Computed values

Calculations on orthorhombic Sc3B4 in Immm with PET-OMAD-S (machine-learned potential) yield a formation energy of -0.69 eV/atom. With r²SCAN+D3(BJ), we obtain for trigonal TiPt2Se6 in P-3m1 (6 GPa) a change in volume of -10.47 %.